DFT results

formula; symmetry; case; functional; result; experiment
CdZn2S3 (100) surface; I-4m2, No. 119; 3.9 Å thick layer; HSE06@PBE; IP 6.72 eV; -
ordered Mg0.5Zn0.5O; Cm, No. 8; Vac_Mg^{×} center (site 1 of 2), 36-atom simulation cell; PBEsol; "total spin moment per cell 2 μB; max. atomic spin moment ms 0.282 μB"; -
Pb4SnTe5; R-3m; -; r2SCAN; volume 34.4 Å^3/atom; -
Al3As2Bi; I-4m2; (100) surface, 8.3 Å film; PBE; IP 4.55 eV; -
AgNO2; Imm2; sheet, 5 layers; LAK; IP 6.73 eV; -
Zn2Al3; C2/m, No. 12; -; revPBE; density of states N(E) averaged over approximately EF ± 0.4 eV 0.341 states/eV per atom; -
ordered In0.5Ga0.25Al0.25Sb; Cm, No. 8; -; PBE; compression modulus 41 GPa; -
ordered Ge0.5Si0.5C; P-4m2, No. 115; Bi_Ge center, 1-in-8 replacement; LDA; substitution energy 4.94 eV; -
Ta3CN2; P-6m2, No. 187; H_i^{×} center, 24-atom simulation cell; PBE; maximum change in position of a host atom 0.047 angstrom; -
wurtzite AlSb (11-20) surface; -; 4.4 Å thick layer; PBEsol; IP 5.37 eV; AlSb (F-43m): ionisation energy 5.2 eV
tetragonal rutile SnO2 (001) surface; -; 8.0 Å thick layer; HSE06@PBE; calculated minimum direct energy gap 2.184 eV; bulk SnO2 (rutile, P42/mnm): band gap 3.6 eV (direct, low temperature)
CaSn3Se2S2; P4/mmm, No. 123; -; MACE-MPA-0+D3(BJ) (machine-learned potential); compression modulus 56 GPa; -